Formula & Case & Functional & Ir–Te nearest-neighbour bond length for charge +1 [Å] & Ir displacement from the ideal lattice site, charge state +1 [Å] & Ir–Ge nearest-neighbour bond length for charge -3 [Å] & Ir displacement from the ideal lattice site, charge state -3 [Å] \\
\hline
rhombohedral GeTe & Ir_Ge & r2SCAN+rVV10 & 2.70 & 0.27 & 2.45 & 2.99 \\